Simulation summary

Ti$_2$AlC in #160, neutral Al antisite on the Ti site (Al$_{\mathrm{Ti}}$) (site 1 of 2), 64-atom cell
functional: r²SCAN
mean outward shift of the defect site's first shell of neighbours: 0.018 Å
largest shift of a host atom: 0.030 Å

Rh3Zn in P63/mmc, neutral C interstitial, 24-atom cell, Rh-rich
functional: r²SCAN
remark: doubtful
formation energy: 0.24 eV

Mn$_4$CuO$_8$(100) in #12, 11.3 Å film
functional: GGA-PBEsol
net magnetic moment: 0.95 μB per atom

GaAl$_6$As$_7$ in #119, neutral interstitial Li atom (Li$_{\mathrm{i}}$), 28-atom cell, from the pure elements
functional: GGA-PBEsol
formation energy: 0.28 eV